Computed values

clean (110) face of SnO2 in the rutile structure, surface Sn atom (bonded to 5 O, and to N of the adsorbate; 1.3 Å below the adsorbate-free surface's top heavy atom) beside reacted HfCp(NMe2)3 (split into C9H17HfN2 (on O) and C2H6N (on Sn)), coverage 0.78 × 10¹⁴ cm⁻²; r²SCAN+rVV10 (remark: other products may be lower); shortest bond length Sn-O: 2.10 Å; longest bond length Sn-O: 2.15 Å; bond length Sn-N (to the adsorbate): 2.10 Å